NbZn2Ga [P4/mmm] (-2.25% uniaxial strain along [100], other dimensions held) was studied in DFT (LDA), where its theoretical band gap E$_{g}$ equals 0.00 eV.

PtSr$_{2}$Zn$_{3}$ [R$\bar{3}$m] was studied in r²SCAN+SOC, where its theoretical band gap E$_{g}$ equals 0.00 eV.

In4Se5S [Cm] was studied in HSE06+D3(BJ), where its electron effective mass m* equals 0.29 m0.

Within DFT-PBEsol, GaRhTi [P6$_{3}$/mmc] is found to have a mean atomic volume of 14.2 Å³/atom.

Within DFT-r2SCAN, hcp Hf [P6$_{3}$/mmc] ((10$\bar{1}$0) plane strained biaxially by +1%) is found to have an electrical resistivity at 300 K of 28.9 μΩ-cm. Experimentally, unstrained Hf (P63/mmc) has a resistivity of 30.6 μΩ cm (bulk).

Within mBEEF, Ag7In [Fm-3m] is found to have a mean atomic volume of 17.9 Å³/atom.

Al$_{2}$NP [Pmc2$_{1}$] was studied in PET-MAD-S 1.6+D3(BJ) (machine-learned potential), where its incompressibility equals 135 GPa.

Li2SnGeSe3S [Cm] was studied in SevenNet-l3i5 (machine-learned potential), where its incompressibility equals 21 GPa.

AuBaPd$_{2}$ [R$\bar{3}$m] was studied in rev-vdW-DF2, where its density of states within about 0.2 eV of the Fermi energy equals 0.389 states/eV per atom and its ⟨v$_{F}$⟩ equals 7.418 10⁵ m/s.

Within DFT (LDA), ScPO4 [P21/c] is found to have a ΔH$_{f}$ of -2.93 eV/atom.

ClH$_{2}$I$_{3}$Y$_{2}$ [P3m1] was studied in PET-OMat-S+D3(BJ) (machine-learned potential), where its VRH shear modulus G equals 18.28 GPa, its isotropic Young's modulus in the Voigt–Reuss–Hill (VRH) scheme equals 45.76 GPa, its stiffness matrix element C11 equals 94.68 GPa, its stiffness matrix element C12 equals 22.18 GPa, its stiffness matrix element C13 equals 8.16 GPa and its stiffness matrix element C33 equals 39.37 GPa.

Within SevenNet-0 (machine-learned potential), NbO$_{4}$Y [P2$_{1}$/c] is found to have a ΔH$_{f}$ of -3.04 eV/atom.

AlMo$_{4}$NbPt$_{2}$ [P$\bar{4}$m2] was studied in SOGGA11, where its mean atomic volume equals 15.7 Å³/atom.

Within DFT-PBEsol, CaY$_{3}$ [P$\bar{6}$m2] (remark: doubtful) is found to have a phonon contribution to the basal-plane electrical resistivity at 300 K of 146.8 μΩ-cm, a phonon-limited electrical resistivity ρ$_{c}$ at 300 K of 158.2 μΩ-cm, an electron-phonon coupling strength λ of 0.584 and a mean free path l$_{e}$ of conduction electrons at 300 K of 1.552 nm.

Within rMS-RPBEl, Ag2CdSe4 [I41/a] (at 4 GPa) (remark: doubtful: the cell's symmetry or starting geometry may have kept it from a lower structure) is found to have a density of states within about 0.4 eV of the Fermi energy of 0.308 states/eV per atom.

PRuSe [P2$_{1}$/c] (under 9 GPa) was studied in DFT-HSE06, where its theoretical band gap E$_{g}$ equals 0.97 eV.

Ba4TeSeH4 [Cmmm] was studied in SevenNet-0 (machine-learned potential), where its transverse acoustic velocity v$_{T}$ in polycrystalline form equals 1.610 km/s and its Debye characteristic temperature from elastic data equals 179.9 K.

Within LDA+U, Au$_{2}$CaP$_{2}$Sr [Imm2] is found to have a theoretical band gap E$_{g}$ of 0.00 eV.

Within rVV10, AgBS2 [C2/c] (remark: without LO-TO splitting) is found to have a top zone-centre optical mode of 770 cm^-1.

Within TASK, wurtzite AlN [P6$_{3}$mc] ((11$\bar{2}$0) plane strained biaxially by -1.5%) is found to have a theoretical lowest direct bandgap of 5.969 eV. When unstrained AlN (2H, P63mc) is measured, the band gap is 6.2 eV (direct).

Within PET-OMAD-S (machine-learned potential), Ba2TiTaO6 [P4/mmm] is found to have a VRH shear modulus G of 107.0 GPa, an isotropic Young's modulus in the Voigt–Reuss–Hill (VRH) scheme of 266.2 GPa, a stiffness matrix element C11 of 342.3 GPa, a stiffness matrix element C12 of 94.87 GPa, a stiffness matrix element C13 of 94.16 GPa and a stiffness matrix element C33 of 310.0 GPa.

In$_{2}$Ni$_{4}$PSbTi$_{4}$ [I$\bar{4}$] was studied in DFT-r2SCAN, where its theoretical lowest direct bandgap equals 0.535 eV.

Co$_{2}$MnPd [P4mm] was studied in PET-OMat-S (machine-learned potential), where its min. optical phonon freq. at Γ (imag. as negative) equals 110.5 cm^-1.

AgAuCaGe$_{2}$ [I$\bar{4}$m2] was studied in DFT-PBEsol (remark: without LO-TO splitting), where its top zone-centre optical mode equals 254 cm^-1.